DFT results

When C segregated at the Σ7 (321)[$\bar{1}$11] symmetric tilt grain boundary in fcc Ir (one solute atom per 0.83 nm²) is calculated with RPBE (remark: the same calculation in r2SCAN missed its lab check), the solute trapping energy at the most stable trap site relative to an interstitial site in bulk Ir, negative if trapped is -1.28 eV.